Computed values

When Ti2Be3Ga [R-3m, rhombohedral] is calculated with DFT-r2SCAN, the net spin moment is 0.0 Bohr magnetons per atom.
We ran r²SCAN+rVV10 on zinc-blende GaBi and found that its net spin moment is 0.0 Bohr magnetons per atom.